First-principles data

## Ni<sub>4</sub>AgSb [C2/m]
PBEsol results
min. optical phonon freq. at Γ (imag. as negative): 46.55 cm-1

## CaLa2CoNi [Pm]
HSE06 results
average volume per atom: 26 Å³/atom